Within a mean-field microkinetic model on rev-vdW-DF2 (worse than guessing on published processes), thermal ALD of Rh on Rh(111) from [RhCl(CO)2]2, then O2, then CH3OH (doses: 10 Pa for 2 s then 100 Pa for 10 s then 100 Pa for 10 s, with 5 s purges) (remark: this model missed its lab check; the model has no sink for the precursor's carbon, so any that stays limits growth; no growth of Rh, with solid RhO2 favoured; that may be false, as this functional puts deposition too far uphill) is found to have a net areal density of Rh atoms added per cycle at 200 °C of 0.00 atoms/nm².